Simulation summary

- ZnWO4 [P2/c]: DFT-HSE06 theoretical largest energy gap near the Fermi level 4.125 eV, theoretical energy of the lowest unoccupied state relative to the highest occupied state 4.125 eV